DFT results

Crystal  Space group  System  Functional  Remark  Maximum zone-center phonon frequency (no LO-TO splitting) [cm^-1]
CaAg<sub>2</sub>GaGe  I4mm, #107  -  DFT-r2SCAN  without LO-TO splitting  232
HfSe<sub>2</sub>  Pca2<sub>1</sub>, #29  -  DFT-HSE06  without LO-TO splitting  235
Ti<sub>6</sub>N  Cmmm, #65  -  DFT-HSE06  without LO-TO splitting  700
BaNiSn<sub>2</sub>  R-3m, #166  -  DFT-HSE06  without LO-TO splitting  180
CsRbK2I4  P2/m  -  r²SCAN+D3(BJ)-ATM  without LO-TO splitting  118
D022-Mn<sub>3</sub>Ga  -  +1% strain applied along the [001] axis  DFT-r2SCAN  without LO-TO splitting  258
cubic perovskite BaMoO<sub>3</sub>  -  +1% strain along the [001] axis, no transverse cell relaxation  PET-OMat-S (machine-learned potential)  without LO-TO splitting  463
orthorhombic GeS  Pnma  +4.5% shear strain between [010] and [100]  rVV10  without LO-TO splitting  309
HfTiN<sub>2</sub>O  I4mm, #107  -  DFT-PBEsol  without LO-TO splitting  811
VWAgPt  Pmmm, #47  -  PET-OMat-S (machine-learned potential)  without LO-TO splitting  213
Sr<sub>2</sub>H<sub>4</sub>SeS<sub>3</sub>  Cm, #8  -1% strain applied along the [001] axis  rVV10  without LO-TO splitting  2575
MgHgPb<sub>2</sub>As<sub>3</sub>P  P1, #1  -  PET-OMAD-S+D3(BJ) (machine-learned potential)  without LO-TO splitting  360
Pb4SnSe3Te2  R3m  -  DFT-r2SCAN  without LO-TO splitting  145
NaGeCl<sub>3</sub>  R3c, #161  -  GAM  without LO-TO splitting  281
CdAu<sub>2</sub>Sn  Fm-3m, #225  -  HISS+SOC  without LO-TO splitting  98
GaAl<sub>3</sub>P<sub>3</sub>As  P3m1, #156  -  DFT-PBEsol  without LO-TO splitting  450